Crystal & Case & Theory & Remark & Result \\
\hline
hydrogenated amorphous silicon carbonitride (SiCN:H) with 39% H (modelled as Si36N22C28H54) & reaction Si-H + H2 → Si-H + H2 of one molecule with one Si-H bond, at one 1.46 Å bond picked for a low product, with the attacked Si bonded to 1 H and 3 N, and the leaving H to 1 Si & PBE0-D3(BJ) on r2SCAN+rVV10 geometries & barely checked against measurements; the glass is a bond-switching model; other bonds change too; probably about 0.2 eV too low, to judge by coupled cluster on molecules & reaction barrier measured from the free molecule and the empty glass 2.89 eV; E_TS − E(lowest state of the molecule beside the bond) 2.95 eV \\
Si₂N₂O glass & reaction Si-N + HBr → Si-Br + H-N of one molecule with one Si-N bond, lowest identified by screening such bonds & r2SCAN on r2SCAN+rVV10 geometries & barely checked against measurements; a learned potential made the glass; probably about 0.2 eV too low, to judge by coupled cluster on molecules; the molecule may have easier ways to react; the attacked bond doesn't fully break & reaction barrier measured from the free molecule and the empty glass 1.07 eV \\
Ru (0001), bare & reaction HfCl4 → HfCl3* + Cl* at a full inhibitor layer of (dimethylamino)trimethylsilane (bound by SiMe3(NMe2) → SiC5H14N* + ½ H2; 1.9 per nm²), less one molecule per cell,, supercell area of 1.57 nm² & optB88-vdW//r2SCAN+rVV10 & not checked against measurements & apparent activation energy relative to the separated reactants -2.15 eV; ΔE‡ (from the adsorbed state) 0.57 eV; TS energy on the inhibited surface relative to that on the uninhibited surface, each at its best site 0.10 eV; ΔE_r for forming the adsorbed products from the non-interacting reactants -2.42 eV \\
W (110), bare & reaction MoCl5 → MoCl4* + Cl* at a full inhibitor layer of pyrrole (bound by pyrrole → C4H4N* + ½ H2; 4.7 per nm²), less one molecule per cell,, supercell area of 1.48 nm² & rev-vdW-DF2//r2SCAN+rVV10 & not checked against measurements; from a constrained structure, not a true saddle & apparent activation energy relative to the separated reactants -1.85 eV; TS energy on the inhibited surface relative to that on the uninhibited surface, each at its best site 4.29 eV \\